Computed values

1. bare Cu(111), reaction C8H17S* → C8H16 + SH* at a full inhibitor layer of 1-octanethiol (bound by OctSH → C8H17S* + ½ H2; 6.1 per nm²), 1.48 nm² cell: r2SCAN+rVV10 d(H–S) of the new bond in the product 1.36 angstrom